- Ba2InPO6 (Fm-3m), +2.25% biaxial strain in the (001) plane: r2SCAN meta-GGA (remark: without LO-TO splitting) highest Γ-point phonon frequency 721 cm-1